Simulation summary

Crystal  Symmetry  Method  Result
TiMoCo5Pt  Pmm2  GGA-PBEsol  Debye characteristic temperature from elastic data 537.5 K
CaZrN2  I-42d  HSE  computed electronic band gap 3.58 eV